DFT results

With WC, we obtain for cubic O16 Sr15 Ta1 (#229) (remark: doubtful) a largest on-site spin moment of 0.091 μ_B.

Calculations on Fe substituting for Mn in MnCo3Se4 (P-43m) (1 in 4) with HSE06 hybrid DFT yield a largest on-site spin moment of 3.441 μ_B.

With HSE06 hybrid DFT, we obtain for the (010) facet of orthorhombic chromia (#71) (film thickness 7.7 Å) (remark: not the ground state) a largest on-site spin moment of 2.903 μ_B.

With DFT-LDA, we obtain for triclinic I1 O6 Se17 Te6 (#1) (remark: doubtful) a largest on-site spin moment of 0.054 μ_B.

With BEEF-vdW, we obtain for CrGe2F6 (P-1) a largest on-site spin moment of 3.723 μ_B.

With r2SCAN meta-GGA, we obtain for the (10-10) surface of NaTl2CrCl6 (P-3m1) (6.0 Å film) a largest on-site spin moment of 2.816 μ_B.

Calculations on S(Cl) in rhombohedral Au1 Cl1 Rb2 (#166) (1 out of 7) with DFT (PBEsol) (remark: doubtful: two programs disagree under PBEsol) yield a largest on-site spin moment of 0.463 μ_B.

With HISS, we obtain for Ca4CoNi3O4 (Fmmm) a largest on-site spin moment of 1.397 μ_B.

Calculations on P substituting for S (site 6 of 7) in GeSb4S7 (P21/m) (1 in 28) with r²SCAN+rVV10 yield a largest on-site spin moment of 0.181 μ_B.

With HSE06+D3(BJ), we obtain for an ultrathin sheet of monoclinic Pt2 S1 Se5 V1 (#8) (2-layer slab) a largest on-site spin moment of 1.259 μ_B.

With HSE06 hybrid DFT, we obtain for Sm6O6TeS2 (P-31m) a largest on-site spin moment of 4.903 μ_B.

With r2SCAN meta-GGA, we obtain for neutral V(O) (next to 1 Al) in orthorhombic Al1 Mo1 O8 Sr4 (#65) (simulation box of 28 atoms) (remark: doubtful: differences from other cells or methods may come from unequal k-meshes, smearings or other settings) a largest on-site spin moment of 1.147 μ_B.

With DFT (PBEsol), we obtain for the (100) facet of orthorhombic Al2 B2 Co3 (#65) (film thickness 5.8 Å) a largest on-site spin moment of 1.204 μ_B.

With HSE06 hybrid DFT, we obtain for the (001) facet of monoclinic F1 Fe1 O3 Te1 (#14) (film thickness 18.5 Å) (remark: not the ground state) a largest on-site spin moment of 4.169 μ_B.

With GAM, we obtain for neutral Vac(V) (next to 3 S and 3 Se) in trigonal S3 Se1 V1 W1 (#156) (simulation box of 36 atoms) a largest on-site spin moment of 1.015 μ_B.

Calculations on an ultrathin sheet of monoclinic F2 Mn1 S6 (#12) (layer count 1) with r²SCAN+D3(BJ) (remark: not the ground state) yield a largest on-site spin moment of 4.384 μ_B.

Calculations on rhombohedral Cs1 S2 Tb1 (#166) with HSE06 hybrid DFT yield a largest on-site spin moment of 5.900 μ_B.

Calculations on BaRuSbO6 (P312) with WC yield a largest on-site spin moment of 1.821 μ_B.

With r2SCAN meta-GGA, we obtain for the (11-20) facet of trigonal Cl6 Cr1 Cs1 V1 (#149) (film thickness 6.2 Å) a largest on-site spin moment of 3.443 μ_B.

Calculations on the (001) surface of Cr4AlTe8 (F-43m) (11.1 Å film) with HISS yield a largest on-site spin moment of 3.539 μ_B.

With rVV10, we obtain for Ga16BiSe15 (P3m1) (remark: doubtful) a largest on-site spin moment of 0.077 μ_B.

With HISS, we obtain for Mo(Nb) in cubic perovskite BaNbO3 (#221) (1 out of 8) a largest on-site spin moment of 1.807 μ_B.

Calculations on the (11-20) facet of trigonal Mn1 O6 Sr1 Te1 (#149) (film thickness 7.6 Å) with r²SCAN+rVV10 yield a largest on-site spin moment of 2.601 μ_B.

Calculations on the (10-10) facet of rhombohedral Cl6 Li1 Ti1 Tl2 (#148) (film thickness 4.0 Å) with DFT (PBEsol) yield a largest on-site spin moment of 0.783 μ_B.